DFT results

Formula & Symmetry & Case & Theory & Remark & Result \\
\hline
Y$_2$Sc$_3$InN$_6$ (yttrium scandium indium nitride) & No. 47 & silicon at the indium position (Si$_{\mathrm{In}}$), 1 out of 4 & rev-vdW-DF2 & doubtful: it includes the strain energy of another functional's geometry & substitutional energy -0.58 eV \\
CsPbAs & Cm & Ba substituting for Cs, 1 in 12 & r2SCAN & - & lattice parameter a 7.591 angstrom; b-axis length 4.455 angstrom; lattice parameter c 7.227 angstrom; ⟨d⟩ from the doped site to its 3 NNs 3.175 angstrom; change in cell volume per atom 0.053 % \\
Ba$_2$FeGe$_2$O$_7$ & No. 113 & - & HSE06 & doubtful & calculated maximum gap around the Fermi energy 2.281 eV \\
Ti-Co-Ni-Cu compound TiCoNiCu & No. 216 & platinum at the nickel position (Pt$_{\mathrm{Ni}}$), 1 out of 8 & vdW-DF-C09 & - & N(E) within ~0.4 eV of E$_F$ 0.610 states/eV per atom \\
HgSbP & P3m1 & - & r2SCAN & doubtful: it relaxed to a cell whose proportions differ from the given one's by over 8% & frequency of the lowest Γ-point optical mode (negative values denote imaginary frequencies) 45.95 cm^-1 \\
MgY$_3$Pd$_2$CuAl$_2$(1 1 0) surface & No. 38 & 7.5-Å-thick slab & PBEsol & - & calculated bandgap energy 0.00 eV \\
Nb$_3$Ga$_2$C (niobium gallium carbide) & No. 213 & - & r2SCAN & - & lattice parameter a 7.058 angstrom \\
L12 CrPt$_3$ & No. 221 & cobalt at the chromium position (Co$_{\mathrm{Cr}}$), 1 out of 8 & r²SCAN+rVV10 & - & N(E) within ~0.4 eV of E$_F$ 1.087 states/eV per atom; degree of spin polarisation around E$_F$ 41.27 %; largest on-site spin moment 3.143 Bohr magnetons \\
BiRhBr6 & C2 & sheet, 2 layers & HISS & - & electron affinity 4.46 eV \\
AcLa$_2$O$_4$Br & No. 123 & - & PBEsol & - & volume 20.1 Å³/atom \\
Co-Cu-Pt-Ni compound Co$_4$Cu$_3$PtNi$_6$ & No. 1 & - & r2SCAN & - & formation enthalpy 0.03 eV atom⁻¹ \\
Sr6Sb3O2 & I4/mmm & - & MACE-MPA-0 (machine-learned potential) & - & frequency of the lowest Γ-point optical mode (negative values denote imaginary frequencies) 42.00 cm^-1 \\
Mn3TeO8 & C2/m & - & r²SCAN+rVV10 & not the ground state; doubtful: the cell may not be fully relaxed & N(E) within ~0.4 eV of E$_F$ 0.168 states/eV per atom; largest on-site spin moment 3.320 Bohr magnetons \\
Bi$_2$Sb$_4$STe$_8$ & No. 1 & indium at the bismuth position (In$_{\mathrm{Bi}}$) (next to 2 S and 4 Te), 1 out of 4 & PET-OMat-S+D3(BJ) (machine-learned potential) & - & substitutional energy -0.07 eV \\
Sc-Hf-Pd compound ScHfPd$_6$ & No. 194 & - & r²SCAN+SOC & - & N(E) within ~0.4 eV of E$_F$ 0.433 states/eV per atom \\
Sr$_4$NiO$_6$ (strontium nickel oxide) & No. 167 & neutral nickel vacancy defect (v$_{\mathrm{Ni}}$), cell size N$_{atoms}$ = 44 & PBEsol+U & - & total spin moment per cell 4 Bohr magnetons; largest on-site spin moment 0.430 Bohr magnetons \\